BaCaTaN3 [Cmcm] was studied in r2SCAN shifted to the HSE06 gap, where its a-axis refractive index at 589 nm equals 2.59, its RI at 589 nm (along b) equals 2.64 and its refractive index along the c axis at 589 nm equals 2.74.
Rh3Li3GeO8 [R-3m] was studied in r2SCAN shifted to the HSE06 gap, where its refractive index for 589 nm light polarised normal to the c axis equals 2.43 and its refractive index along the c axis at 589 nm equals 2.10.
Sr2Zn2O2SeS [P3m1] was studied in r2SCAN shifted to the HSE06 gap, where its refractive index for 589 nm light polarised normal to the c axis equals 2.26 and its refractive index along the c axis at 589 nm equals 2.08.
Within r2SCAN shifted to the HSE06 gap, Np2H2SeS [P-3m1] is found to have a refractive index for 589 nm light polarised normal to the c axis of 2.38 and a refractive index along the c axis at 589 nm of 3.45.
Within r2SCAN+rVV10 shifted to the HSE06 gap, C4H10CuN2O4 [C2/m] is found to have a RI at 589 nm (along b) of 1.57, a refractive index (589 nm, nearly ⊥ ab plane) of 1.63 and a RI at 589 nm (vibration direction 7° from a) of 1.71.
Within r2SCAN+rVV10 shifted to the HSE06 gap, Nb2KPS10 [Pca21] is found to have an a-axis refractive index at 589 nm of 2.83, a RI at 589 nm (along b) of 2.57 and a refractive index along the c axis at 589 nm of 2.46.
Ta2Rb3AsS11 [Cc] was studied in r2SCAN+rVV10 shifted to the HSE06 gap, where its RI at 589 nm (along b) equals 2.40, its principal refractive index at 589 nm (axis inclined 44° to c) equals 2.46 and its RI at 589 nm (vibration direction 34° from a) equals 2.71.
Within r2SCAN shifted to the HSE06 gap, CuCrTiS4 [Pnma] is found to have an a-axis refractive index at 589 nm of 3.68, a RI at 589 nm (along b) of 3.44 and a refractive index along the c axis at 589 nm of 3.65.
roterbärite (PdCuBiSe3) was studied in r2SCAN shifted to the HSE06 gap, where its a-axis refractive index at 589 nm equals 4.20, its RI at 589 nm (along b) equals 4.45 and its refractive index along the c axis at 589 nm equals 4.57.
Within r2SCAN shifted to the HSE06 gap, tricalcium arsenate [C2/m] is found to have a refractive index at 589 nm nearly parallel to a* of 1.71, a RI at 589 nm (along b) of 1.76 and a principal refractive index at 589 nm (axis inclined 4° to c) of 1.76.
Nb2BaRb2O7 [C2/m] was studied in r2SCAN shifted to the HSE06 gap, where its refractive index at 589 nm nearly parallel to a* equals 2.07, its RI at 589 nm (along b) equals 2.09 and its principal refractive index at 589 nm (axis inclined 6° to c) equals 2.14.
KCe(NH2)4 [C2/c] was studied in r2SCAN shifted to the HSE06 gap, where its RI at 589 nm (vibration direction 50° from a) equals 1.61, its principal refractive index at 589 nm (axis inclined 18° to c) equals 1.64 and its RI at 589 nm (along b) equals 1.65.
Within r2SCAN shifted to the HSE06 gap + spin-orbit coupling, W3MoTe4Se4 [P3m1] is found to have a refractive index for 589 nm light polarised normal to the c axis of 4.55 and a refractive index along the c axis at 589 nm of 3.60.
Within r2SCAN shifted to the HSE06 gap, HfBaGeO5 [C2/c] is found to have a refractive index at 589 nm nearly parallel to a* of 1.84, a RI at 589 nm (along b) of 1.88 and a principal refractive index at 589 nm (axis inclined 10° to c) of 1.90.
Within r2SCAN+rVV10 shifted to the HSE06 gap, K2Pb3Cl8 [C2/m] is found to have a RI at 589 nm (vibration direction 9° from a) of 1.85, a refractive index (589 nm, nearly ⊥ ab plane) of 1.86 and a RI at 589 nm (along b) of 1.87.
Within r2SCAN+rVV10 shifted to the HSE06 gap, NbK3O2S2 [Fmm2] is found to have an a-axis refractive index at 589 nm of 1.85, a RI at 589 nm (along b) of 2.02 and a refractive index along the c axis at 589 nm of 1.91.
ZnCd2TeO6 [R3] was studied in r2SCAN shifted to the HSE06 gap, where its refractive index for 589 nm light polarised normal to the c axis equals 2.09 and its refractive index along the c axis at 589 nm equals 2.06.
Within r2SCAN shifted to the HSE06 gap, YAcB2O6 [C2/c] is found to have a principal refractive index at 589 nm (axis inclined 32° to c) of 1.76, a RI at 589 nm (vibration direction 51° from a) of 1.83 and a RI at 589 nm (along b) of 1.84.
C12H10Br4 [P-1] was studied in r2SCAN+rVV10 shifted to the HSE06 gap, where its RI at 589 nm (vibration direction 23° from a) equals 1.76, its principal refractive index at 589 nm (axis inclined 45° to c) equals 1.86 and its principal refractive index at 589 nm (axis inclined 46° to c) equals 2.00.
PuNaRbCl6 [P-31c] was studied in r2SCAN+rVV10 shifted to the HSE06 gap, where its refractive index for 589 nm light polarised normal to the c axis equals 1.69 and its refractive index along the c axis at 589 nm equals 1.67.
Within r2SCAN shifted to the HSE06 gap, PdPbF4 [I4/mcm] is found to have a refractive index for 589 nm light polarised normal to the c axis of 1.80 and a refractive index along the c axis at 589 nm of 1.86.
In the lab, MoSi2 (C11b, I4/mmm) shows a refractive index of 2.991 (single crystal, at 400 nm, along c, ellipsometry). In the lab, MoSi2 (I4/mmm) shows a refractive index of 4.752 (in the basal plane). β-molybdenum disilicide was studied in r2SCAN shifted to the HSE06 gap, where its refractive index for 589 nm light polarised normal to the c axis equals 6.54 and its refractive index along the c axis at 589 nm equals 5.39.
Within r2SCAN+U shifted to the HSE06 gap, V4MgO10 [P-1] is found to have a refractive index at 589 nm in a direction 45° from the b axis of 1.95, a refractive index at 589 nm for light polarized in a second direction, also 45° from b of 2.05 and a principal refractive index at 589 nm (axis inclined 36° to c) of 2.23.
Within r2SCAN shifted to the HSE06 gap + spin-orbit coupling, Bi3Se2S2Cl [C2/m] is found to have a principal refractive index at 589 nm (axis inclined 51° to c) of 3.85, a RI at 589 nm (vibration direction 28° from a) of 4.84 and a RI at 589 nm (along b) of 5.11.
Within r2SCAN+rVV10 shifted to the HSE06 gap, barium zirconium selenide [Pnma] is found to have an a-axis refractive index at 589 nm of 3.16, a RI at 589 nm (along b) of 3.68 and a refractive index along the c axis at 589 nm of 3.23.
MnPb2Br6 [C2/m] was studied in r2SCAN+U+rVV10 shifted to the HSE06 gap, where its RI at 589 nm (vibration direction 41° from a) equals 2.30, its RI at 589 nm (along b) equals 2.31 and its principal refractive index at 589 nm (axis inclined 40° to c) equals 2.34.
Within r2SCAN+U shifted to the HSE06 gap, RbMnN3O6 [R3] is found to have a refractive index for 589 nm light polarised normal to the c axis of 1.75 and a refractive index along the c axis at 589 nm of 1.73.
Rb3BiP2O8 [P-3m1] was studied in r2SCAN shifted to the HSE06 gap + spin-orbit coupling, where its refractive index for 589 nm light polarised normal to the c axis equals 1.74 and its refractive index along the c axis at 589 nm equals 1.75.
bismuth(III) phosphate [P21/m] was studied in r2SCAN shifted to the HSE06 gap + spin-orbit coupling, where its RI at 589 nm (vibration direction 32° from a) equals 1.97, its RI at 589 nm (along b) equals 1.99 and its principal refractive index at 589 nm (axis inclined 39° to c) equals 2.07.
BiLi6Sb [R-3m] was studied in r2SCAN shifted to the HSE06 gap + spin-orbit coupling, where its refractive index for 589 nm light polarised normal to the c axis equals 3.87 and its refractive index along the c axis at 589 nm equals 3.83.
AgMoO6As [P212121] was studied in r2SCAN shifted to the HSE06 gap, where its a-axis refractive index at 589 nm equals 2.08, its RI at 589 nm (along b) equals 2.10 and its refractive index along the c axis at 589 nm equals 2.30.
CsCO [I4/mmm] was studied in r2SCAN shifted to the HSE06 gap, where its refractive index for 589 nm light polarised normal to the c axis equals 1.71 and its refractive index along the c axis at 589 nm equals 2.04.